Computed values

compound, theory, result
LaZn/GaN(101̄0), r²SCAN, interfacial energy σ 0.15 J m⁻²
HfPdSn(110) [F4̄3m]/SiC(110) [F4̄3m] heterostructure, r²SCAN+rVV10 with HSE06 band edges, VBM of the film relative to the substrate 1.25 eV; CBM of the film relative to the substrate -0.40 eV